Simulation summary

Formula & Case & Theory & Remark & Long-range migration barrier from the deepest site (charge +2) [eV] \\
\hline
an O vacancy in amorphous InGaZnO4 of low density (4.75 g/cm³) & 168-atom sample no. 6 & HSE & a learned potential made the glass; not checked against measurements & 1.80 \\
V_O in a-In-Ga-O (In:Ga = 1:2) & 180-atom cell, configuration 2 & DD-PBE0 & a learned potential made the glass; not checked against measurements; corrected for the glass's own relaxation & 1.61 \\